{"compound": "HfCu4Al8", "space_group": "I4/mmm", "method": "r2SCAN", "width of hyperbolic range [eV]": 0.00, "mean interband ε2 from 800 to 2500 nm": 64}